Calculated properties

HSE06 hybrid DFT run on L21 Fe2MnGa [Fm-3m] (remark: not the ground state) finished: density of states within about 0.2 eV of the Fermi level = 0.613 states/eV per atom, spin polarisation near the Fermi level = -64.88 %, largest spin moment on one atom = 4.042 μB
r2SCAN meta-GGA run on ordered Ga0.5Al0.5Sb [Pmm2, no. 25] (remark: without LO-TO splitting) finished: top optical phonon = 330 cm⁻¹
revTPSS run on MgZr2C [P63/mmc, no. 194] finished: volume = 19 Å³ per atom
SG4 run on KSrBi [P4/nmm, no. 129] finished: volume = 45 Å³ per atom
HSE06 hybrid DFT run on SrLaNi4 [F-43m, no. 216] (remark: doubtful: it includes the strain energy of another functional's geometry) finished: energy of formation = -0.1 eV per atom
HSE06 hybrid DFT run on BiScS3 [P21/m, no. 11], with the lattice vectors of BiInS3 finished: theoretical smallest direct gap = 2.336 eV
DFT (PBEsol) run on ZrAgCuSn [F-43m, no. 216] finished: energy of formation = -0.1 eV per atom
rVV10 run on TlCdF2Cl [P4mm, no. 99] finished: volume = 22 Å³ per atom
r²SCAN+rVV10 run on Mg2Nb2Se7 [C2/m, no. 12] finished: volume = 28 Å³ per atom
r2SCAN meta-GGA run on Ti2NiAl8 [P4/mmm, no. 123], with the lattice vectors of Zr2NiAl8 finished: density of states within about 0.4 eV of the Fermi level = 0.475 states/eV per atom
DFT (PBEsol) run on FrCdI3 [Pm-3m, no. 221] finished: highest zone-centre vibration of the computed cell = 112.1 cm⁻¹, Poisson's ratio (Hill average) = 0.300, longitudinal speed of sound in a polycrystal = 2.542 km/s, transverse speed of sound in a polycrystal = 1.358 km/s, elastic Debye temperature = 130.8 K
r2SCAN meta-GGA run on Mg3Pt2Au [P4/mmm, no. 123], -0.75% biaxial strain parallel to (110) finished: density of states within about 0.2 eV of the Fermi level = 0.228 states/eV per atom, energy relative to the unstrained cell = 1.018 meV/atom, mean in-plane stress, positive in tension = -1.421 GPa